Calculations on As2 Sb1 Te3 in No. 164 with BEEF-vdW (remark: doubtful: it includes the strain energy of another functional's geometry) yield an E_f of 0.0 eV per atom.